First-principles data

| Compound | Method | Remark | Result |
|---|---|---|---|
| P63mc AlN(10-10) on P6322 BaAl2O4(10-10), fit 2 | r²SCAN+rVV10 with HSE06 band edges | - | VBM of AlN relative to BaAl₂O₄ 2.40 eV; CBM of AlN relative to BaAl₂O₄ 2.41 eV |
| film of TlCl(110) on La₂SiO₅(010), coincidence cell 2 | r²SCAN+rVV10 with HSE06 band edges | - | VBM of TlCl relative to La₂SiO₅ 1.19 eV; CBM of TlCl relative to La₂SiO₅ -2.79 eV |
| film of BP(110) on SrSnO₃(001) | r²SCAN+rVV10 with HSE06 band edges | - | VBM of BP relative to SrSnO₃ 3.11 eV; CBM of BP relative to SrSnO₃ 1.49 eV |
| C2/m BiSe2(10-1) on P4/nbm BaAl2Te4(100) | r²SCAN+rVV10 with HSE06 band edges | - | VBM of BiSe₂ relative to BaAl₂Te₄ 0.0782 eV; CBM of BiSe₂ relative to BaAl₂Te₄ -0.989 eV |
| P-62m CaAgAs(0001) on Pbcn MgTe2O5(010) | r²SCAN+rVV10 with HSE06 band edges | - | VBM of CaAgAs relative to MgTe₂O₅ 2.90 eV |
| film of Sr₂Nb₂O₇(010) on YScO₃(001) | r²SCAN+rVV10 with HSE06 band edges | - | VBM of Sr₂Nb₂O₇ relative to YScO₃ -1.90 eV; CBM of Sr₂Nb₂O₇ relative to YScO₃ -4.15 eV |
| film of Ba₂ZrO₄(001) on CdAs₂(110) | r²SCAN+rVV10 with HSE06 band edges | - | VBM of Ba₂ZrO₄ relative to CdAs₂ -1.42 eV; CBM of Ba₂ZrO₄ relative to CdAs₂ 2.28 eV |
| film of Ca₃WO₆(010) on BiAlO₃(11-20) | r²SCAN+rVV10 with HSE06 band edges | - | VBM of Ca₃WO₆ relative to BiAlO₃ -0.824 eV; CBM of Ca₃WO₆ relative to BiAlO₃ 0.116 eV |
| film of PbZrO₃(001) on Sr₂In₂O₅(100) | r²SCAN+rVV10 with HSE06 band edges | - | VBM of PbZrO₃ relative to Sr₂In₂O₅ -2.57 eV; CBM of PbZrO₃ relative to Sr₂In₂O₅ -1.34 eV |
| film of Li₂S(111) on HfS₂(0001), coincidence cell 2 | r²SCAN+rVV10 with HSE06 band edges | - | VBM of Li₂S relative to HfS₂ 0.960 eV; CBM of Li₂S relative to HfS₂ 3.44 eV |
| C2/m Al2O3(100) on Pmmm KAuO2(010) | r²SCAN+rVV10 with HSE06 band edges | - | VBM of Al₂O₃ relative to KAuO₂ -3.34 eV; CBM of Al₂O₃ relative to KAuO₂ 0.398 eV |
| R-3m RbSmS2(0001) on P-3m1 MgI2(0001) | r²SCAN+rVV10 with HSE06 band edges | 4f levels left out | VBM of RbSmS₂ relative to MgI₂ 3.79 eV; CBM of RbSmS₂ relative to MgI₂ 2.74 eV |
| film of LiC(101) on Ge(100), coincidence cell 3 | r²SCAN+rVV10 with HSE06 band edges | - | VBM of LiC relative to Ge -3.70 eV; CBM of LiC relative to Ge 0.277 eV |
| film of Ba₂NF(0001) on Ta₃N₅(001) | r²SCAN+rVV10 with HSE06 band edges | - | VBM of Ba₂NF relative to Ta₃N₅ 1.17 eV; CBM of Ba₂NF relative to Ta₃N₅ 0.773 eV |
| I-4 Hg2GeSe4(001) on Ia-3d Y3Al5O12(100) | r²SCAN+rVV10 with HSE06 band edges | - | VBM of Hg₂GeSe₄ relative to Y₃Al₅O₁₂ 2.38 eV; CBM of Hg₂GeSe₄ relative to Y₃Al₅O₁₂ -2.74 eV |
| film of InSe(0001) [P6₃/mmc] on tetragonal BaTiO₃(100) | r²SCAN+rVV10 with HSE06 band edges | - | VBM of InSe relative to BaTiO₃ 1.56 eV; CBM of InSe relative to BaTiO₃ -0.604 eV |